When a Ga atom (bonded to 4 O; 2.50 Å from the defect) at interstitial H (charge -1; as H on metal; nearest metals Ga at 1.7 Å, Ga at 1.8 Å, Ga at 2.5 Å, In at 2.8 Å and Ga at 3.2 Å) in amorphous InGaZnO4 (cooled at 270 K/ps) is calculated with r²SCAN (remark: not checked against measurements; a learned potential made the glass; usually not the lowest form at this charge; includes a lasting rearrangement of the glass; without the cell's charged background, about 0.2 eV higher per unit of positive charge; with the core hole its sign may differ), the Ga 1s binding energy shift without final-state effects, relative to the Ga average in the defect-free film is 0.31 eV and the initial-state gallium 1s core-electron binding energy minus that of the same atom without the defect is 0.31 eV.